First-principles data

## Ta2Ni3Al [P63/mmc]
DFT-r2SCAN results
density of states at the Fermi energy including spin-orbit interaction: 0.94 per eV per atom
cohesive energy per atom with spin-orbit coupling (SOC): 5.77 eV atom⁻¹